Task: estimate the r²SCAN result for a neutral vacancy on the Ta sublattice (V_Ta) in TiTaRu₂ (#123) (calculated in a cell of 32 atoms).
Answer: DOS within ~0.4 eV of EF 0.412 states/eV per atom

Q: What does LDA give for MoCrTe₄ (#187)?
A: The DOS within ~0.4 eV of EF is 0.330 states/eV per atom and the maximum atom-resolved spin moment is 0.002 μB.